Crystal; Space group; Functional; Electron effective mass for density of states calculations [m0]; Smallest principal value of the conduction-band effective mass tensor [m0]; Heaviest principal electron mass [m0]; CB to CB+1 separation ΔE at the CBM k-point [eV]; Hole DOS mass [m0]; Minimum eigenvalue of the hole effective-mass tensor [m0]
Ba2BiNbO6; R-3; r2SCAN; 1.39; 0.61; 0.64; 0.36; 0.72; 0.39